{"formula": "ReCaO4", "sg": "I41/a", "case": "(001) surface", "xc": "r2SCAN", "surface energy [J/m²]": 0.5}
{"formula": "Sn3Hf5", "sg": "P63/mcm", "case": "(11-22) surface", "xc": "r2SCAN", "work function [eV]": 4.0}
{"formula": "DyYGaAlO6", "sg": "P-1", "case": "(112) surface", "xc": "r2SCAN", "surface energy [J/m²]": 1.6}
{"formula": "BeZnS2", "sg": "Pna21", "case": "(320) surface", "xc": "r2SCAN", "surface energy [J/m²]": 0.6}
{"formula": "Ag2CdSiTe2Se2", "sg": "C2", "case": "(100) surface", "xc": "r2SCAN+rVV10", "surface energy [J/m²]": 0.3}
{"formula": "GdBeScO4", "sg": "Pnma", "xc": "r2SCAN", "energy of formation [eV per atom]": -3.4}
{"formula": "Pd2MgLi2", "sg": "I4/mmm", "case": "(001) surface, sites: 2", "xc": "RPA, on RPBE's structures", "adsorption energy of H in the RPA [eV]": -0.33, "adsorption energy of CO in the RPA [eV]": -0.14, "adsorption energy of H less that of CO in the RPA [eV]": -0.19}
{"formula": "Th2La4Cs2Ge5Se7", "sg": "P1", "xc": "r2SCAN", "density [g/cm³]": 5.62, "cohesive energy [eV/atom]": 4.79}